DFT results

Crystal; Space group; System; observed; Method; Formation energy from the elements [eV per atom]
Y2CF2; P-3m1, trigonal; -; -; DFT-r2SCAN; -2.71
Ba2Rh3Pt; R-3m, rhombohedral; -; -; DFT-r2SCAN; -0.36
ordered Na0.5Li0.5O; P63/mmc, hexagonal; -; -; DFT-r2SCAN; -1.39
magnesium boron nitride; P63/mmc, hexagonal; -; -; DFT-r2SCAN; -1.04
ThNTe; I4/mmm, tetragonal; NM calculation; -; r²SCAN+rVV10; -1.71
Au2HfIn; Fm-3m; -; -; DFT-PBE; -0.39
Gd4Ru3Pd; Im-3m, cubic; -; -; DFT-r2SCAN; -0.39
Na3Dy5Cl18; Pm, monoclinic; -; -; DFT-r2SCAN; -2.46
Rb4Li2BiSb; Pmma, orthorhombic; -; -; HSE06+D3; -0.50
Ca3AlN3; P63/m, hexagonal; -; -; DFT-r2SCAN; -1.14
rock salt niobium carbide; -; -; formation enthalpy = -33.2 kcal/mol (298 K); r²SCAN+rVV10; -0.67
MgNi2In2Sn; R3m, rhombohedral; -; -; DFT-r2SCAN; -0.20